First-principles data

- Rb2PdPtO4 [Amm2, no. 38]: SevenNet-l3i5 (machine-learned potential) energy of formation -0.93 eV/atom
- orthorhombic In$_3$AlAs$_2$Sb$_2$ [Amm2, #38]: r2SCAN meta-GGA lattice constant a 4.393 Å, lattice constant b 8.831 Å, lattice constant c 12.46 Å
- tetragonal GaMoO$_4$F(100) slab [P4/nmm, #129], 16.9-Å-thick slab: GGA-PBEsol surface energy 0.42 J/m2
- monoclinic Ge$_2$C [P2$_1$, #4], neutral germanium-site vacancy (next to 2 C), Ge-rich environment, 24 atoms per supercell: LAK (remark: doubtful: it includes the strain energy of another functional's geometry) defect formation energy 1.17 eV
- hexagonal MoMnGaC [P6$_3$mc, #186], nitrogen incorporated on the carbon sublattice, on 1 of 8 sublattice sites: MACE-MPA-0 (machine-learned potential) substitution energy -0.47 eV
- trigonal Rh$_7$Co$_2$(10-10) slab [P-31m, #162], 7.9-Å-thick slab: r2SCAN+rVV10 (remark: not the ground state) density of states within about 0.2 eV of the Fermi level 1.225 states/eV per atom, spin polarisation near the Fermi level 0.48 %, largest spin moment on one atom 2.303 μB
- elemental bismuth-I: MVS (remark: doubtful) density of states within about 0.4 eV of the Fermi level 0.086 states/eV per atom
- rhombohedral La$_8$AsTe$_4$S$_3$ [R-3m, #166]: vdW-DF3-opt2 density of states within about 0.4 eV of the Fermi level 0.478 states/eV per atom